First-principles data

Compound, System, Method, Shortest bond from adsorbate I to surface Ru [Å], C-H bond length within the adsorbate [Å], C-C bond length within the adsorbate [Å], C-I bond length within the adsorbate [Å]
CH3CH2I adsorbed on Ru(0001) precovered with 5.9 CH3 per nm², 1.02 nm² cell, rev-vdW-DF2, 2.71, 1.10, 1.51, 2.28